Simulation summary

TiP-type ZrP by r²SCAN -> bulk modulus of elasticity 142 GPa, rigidity modulus 86 GPa, Young's modulus 215 GPa
intermetallic Li2CuSn2 [P-3m1] by r²SCAN -> hyperbolic window width ΔE 0.00 eV, CIELAB chroma 14, perceptual lightness L* 63, colour coordinate a* 4, b* -13, minimum plasma energy over polarizations 5.38 eV
KCaAs (potassium calcium arsenide) [P4/nmm] by r²SCAN+rVV10 with independent particles and r²SCAN+rVV10's gap -> IPA optical dielectric constant 5.85, polarization-dependent absorption edge shift 0.17 eV
CeZr2O6 (cerium zirconium oxide) [Immm] by r²SCAN+rVV10 -> heat of formation -3.73 eV/atom
Hf2N2Se [P63/mmc] by r²SCAN with spin-orbit coupling -> bandgap computed using r2SCAN with SOC 0.91 eV
K3Sn3BiAs2 (potassium tin bismuth arsenide) [Cmc21] by HSE06 with spin-orbit coupling -> Rashba parameter at the conduction band minimum (HSE06) 1.84 eV Å, single-axis share of the spin texture at the conduction band minimum in HSE06 74 %, HSE06-calculated overall uniaxial share of spin polarisation at the conduction band edge 73 %, ΔE_valley (VBM, HSE06) 0.000 meV, difference between the minimum direct gap and the fundamental gap (HSE06+SOC) 0.02 eV
PtTe [R-3m] by r²SCAN+rVV10, from the Fermi surface -> mean free-carrier plasma frequency ω_pl 6.19 eV
ScRu3C (scandium ruthenium carbide) [Pm-3m] by r²SCAN -> mean atomic volume 13.3 Å³/atom